First-principles data

According to DD-PBE0 on HSE06 geometries, a Ba substitutional on Hf next to a S substitutional on O in m-HfO2 (charge -1, spin 1/2, on the O site with 3 Hf at a mean 2.08 Å, about C1 symmetry, nucleus: O with 3 Hf at 2.10 to 2.15 Å, 2.54 Å from the atom with the most spin) (remark: this charge is never the stable one) has an isotropic ¹⁷O hyperfine coupling a of -13.3 MHz, an axial ¹⁷O hyperfine coupling b (A∥ = a + 2b) of -7.67 MHz, a quadrupole coupling eQVzz/h of ¹⁷O of 1.67 MHz and a net spin on the atom (in its Voronoi cell) of 0.046 electrons.
At the HSE06 hybrid DFT level, a Tc substitutional on Zn in zincite (ZnO) (charge +3, spin 1, about C3v symmetry, nucleus: O with 4 Zn at 1.93 to 1.99 Å, 3.98 Å from the atom with the most spin, mean of 6 alike) shows an isotropic ¹⁷O hyperfine coupling a of -1.24 MHz, an axial ¹⁷O hyperfine coupling b (A∥ = a + 2b) of -0.38 MHz, a quadrupole coupling eQVzz/h of ¹⁷O of -0.34 MHz, a field-gradient asymmetry η of 0.87, a net spin on the atom (in its Voronoi cell) of 0.003 electrons and a net p spin on the atom (in its PAW sphere) of 0.003 electrons.
At the DD-PBE0 on HSE06 geometries level, a B substitutional on Mg next to a B substitutional on Mg in periclase (MgO) (charge -1, spin 1/2, about C2v symmetry, nucleus: O with 5 Mg at 1.91 to 2.06 Å, 2.54 Å from the atom with the most spin, mean of 2 alike) shows an isotropic ¹⁷O hyperfine coupling a of -105 MHz, an axial ¹⁷O hyperfine coupling b (A∥ = a + 2b) of -12.2 MHz, a quadrupole coupling eQVzz/h of ¹⁷O of 2.29 MHz and a net spin on the atom (in its Voronoi cell) of 0.081 electrons.
At the DD-PBE0 on HSE06 geometries level, a Pd substitutional on Zr in monoclinic ZrO2 (charge +2, spin 1, about C1 symmetry, nucleus: O with 1 Pd at 2.10 Å and 3 Zr at 2.20 to 2.53 Å, 3.13 Å from the atom with the most spin) (remark: a lower, rearranged state exists) shows an isotropic ¹⁷O hyperfine coupling a of -5.84 MHz, an axial ¹⁷O hyperfine coupling b (A∥ = a + 2b) of -4.90 MHz, a quadrupole coupling eQVzz/h of ¹⁷O of -5.48 MHz and a net spin on the atom (in its Voronoi cell) of 0.058 electrons.
At the HSE06 hybrid DFT level, S on O's site in beta-Ga2O3 (space group C2/m) (charge +3, spin 1/2, on the O site with 3 Ga at a mean 1.91 Å, about C1 symmetry, nucleus: O with 1 S at 1.58 Å and 1 Ga at 2.02 Å, 1.58 Å from the atom with the most spin) (remark: this charge is never the stable one) shows an isotropic ¹⁷O hyperfine coupling a of -19.2 MHz, an axial ¹⁷O hyperfine coupling b (A∥ = a + 2b) of -31.0 MHz, a quadrupole coupling eQVzz/h of ¹⁷O of -9.28 MHz, a field-gradient asymmetry η of 0.04, a net spin on the atom (in its Voronoi cell) of 0.171 electrons and a net s spin on the atom (in its PAW sphere) of 0.003 electrons.
At the HSE06 hybrid DFT level, an oxygen–silicon divacancy in ZrSiO4 (space group No. 141) (charge -3, spin 1/2, about Cs symmetry, nucleus: O with 1 Si at 1.60 Å and 2 Zr at 2.12 to 2.26 Å, 5.82 Å from the atom with the most spin) shows an isotropic ¹⁷O hyperfine coupling a of -8.98 MHz, an axial ¹⁷O hyperfine coupling b (A∥ = a + 2b) of -0.80 MHz, a quadrupole coupling eQVzz/h of ¹⁷O of -2.70 MHz, a field-gradient asymmetry η of 0.44, a net spin on the atom (in its Voronoi cell) of 0.006 electrons and a net s spin on the atom (in its PAW sphere) of 0.001 electrons.
According to HSE06 hybrid DFT, a Ca substitutional on Al next to a F substitutional on O in α-Al2O3 (space group No. 167) (charge -1, spin 1/2, about C1 symmetry, nucleus: O with 4 Al at 1.86 to 1.99 Å, 1.88 Å from the atom with the most spin) (remark: this charge is never the stable one) has an isotropic ¹⁷O hyperfine coupling a of -99.7 MHz, an axial ¹⁷O hyperfine coupling b (A∥ = a + 2b) of -6.06 MHz, a quadrupole coupling eQVzz/h of ¹⁷O of 2.08 MHz, a field-gradient asymmetry η of 0.42, a net spin on the atom (in its Voronoi cell) of 0.067 electrons and a net s spin on the atom (in its PAW sphere) of 0.010 electrons.
According to PBEsol on HSE06 geometries, an Al substitutional on La next to the O self-interstitial in hexagonal La2O3 (space group No. 164) (charge +1, spin 1/2, about C1 symmetry, nucleus: O with 1 Al at 1.83 Å and 3 La at 2.49 to 2.58 Å, 2.4 Å from the atom with the most spin) has an isotropic ¹⁷O hyperfine coupling a of -19.2 MHz, an axial ¹⁷O hyperfine coupling b (A∥ = a + 2b) of -22.5 MHz, a quadrupole coupling eQVzz/h of ¹⁷O of -1.51 MHz and a net spin on the atom (in its Voronoi cell) of 0.145 electrons.